DFT results

Within hybrid DFT (HSE06), the lead mercury fluoride PbHgF$_3$ (I4/mmm) is found to have a net magnetic moment μ of 0.00 μB/atom. the europium cobalt oxide Eu$_2$CoO$_4$ (I4/mmm) was studied in r2SCAN+rVV10, where its net magnetic moment μ equals 1.86 μB/atom. Within DFT (r2SCAN), the cesium cadmium bromide CsCd$_2$Br$_5$ (P31m) is found to have a net magnetic moment μ of 0.00 μB/atom. Within DFT-PBE, the tantalum molybdenum boride Ta$_3$MoB$_4$ (Pmm2) is found to have a net magnetic moment μ of 0.00 μB/atom. high carnegieite (NaAlSiO$_4$) was studied in DFT (r2SCAN), where its net magnetic moment μ equals 0.00 μB/atom. antiperovskite potassium auride oxide was studied in DFT-PBE, where its net magnetic moment μ equals 0.00 μB/atom. Within DFT (r2SCAN), the strontium praseodymium manganese oxide Sr$_3$PrMn$_4$O$_{12}$ (Amm2) (remark: 4f moments left out) is found to have a net magnetic moment μ of 0.00 μB/atom. SrCd(O2)2 (I41/a) was studied in hybrid DFT (HSE06), where its net magnetic moment μ equals 0.00 μB/atom. Hf$_2$Au$_2$Sn intermetallic (P4$_2$/mnm) was studied in DFT (r2SCAN), where its net magnetic moment μ equals 0.10 μB/atom. Mn$_5$Ge$_3$N (P6$_3$/mcm) was studied in DFT (r2SCAN), where its net magnetic moment μ equals 0.00 μB/atom. Within DFT (r2SCAN), WMo5BC3 (Amm2) is found to have a net magnetic moment μ of 0.00 μB/atom. K$_2$Cr$_3$SbO$_8$ (C2/m) was studied in r2SCAN+U, where its net magnetic moment μ equals 0.00 μB/atom. Within HSE06+D3, BiCuSeBr$_2$ (Pnma) is found to have a net magnetic moment μ of 0.00 μB/atom. Within DFT (r2SCAN), lutetium cobaltite perovskite is found to have a net magnetic moment μ of 0.00 μB/atom. Sr2CoGaO5 (Cc) was studied in DFT (r2SCAN), where its net magnetic moment μ equals 0.00 μB/atom. YFeO$_3$ (yttrium orthoferrite) (P6$_3$/mmc) was studied in DFT-PBE, where its net magnetic moment μ equals 0.00 μB/atom. the silver magnesium indium telluride AgMg$_2$InTe$_4$ (P$\bar{4}$2m) was studied in HSEsol, where its net magnetic moment μ equals 0.00 μB/atom. Within DFT (r2SCAN), Fe3O4 (I41md) is found to have a net magnetic moment μ of 0.57 μB/atom. When Fe3O4 (cubic, Fd-3m) is measured, the saturation moment per atom is 0.571 μB (low temperature). Within r2SCANh, MgTi(BO$_3$)$_2$ (R$\bar{3}$) is found to have a net magnetic moment μ of 0.00 μB/atom. Th$_3$Bi$_4$ intermetallic (I$\bar{4}$3d) was studied in r2SCAN+rVV10, where its net magnetic moment μ equals 0.00 μB/atom. Within DFT-PBE, gamma-Ag2WO4 (Fd-3m) is found to have a net magnetic moment μ of 0.00 μB/atom. Within DFT (r2SCAN), the titanium ruthenium osmium germanide Ti$_2$RuOs$_3$Ge$_2$ (Cmmm) is found to have a net magnetic moment μ of 0.00 μB/atom. V2Si2O7 (C2/m) was studied in DFT (r2SCAN), where its net magnetic moment μ equals 0.00 μB/atom. Within hybrid DFT (HSE06), Be$_4$Si$_2$O$_7$Cl$_2$ (Cmc2$_1$) is found to have a net magnetic moment μ of 0.00 μB/atom.